Computed values

lanthanum germanide (La$_{5}$Ge$_{3}$) [No. 12] | r2SCAN | formation energy -0.8 eV atom⁻¹